At the r²SCAN+D3(BJ) level, Cu substituting for Ag in φ-AgIn2 (space group I4/mcm) (1 in 8) shows a substitutional energy of 0.14 eV. At the HSE06+D3(BJ) level, SeS$_2$ (space group P1, triclinic) shows a theoretical largest E$_g$ near the Fermi energy of 2.235 eV and a theoretical occupied-unoccupied gap of 2.235 eV.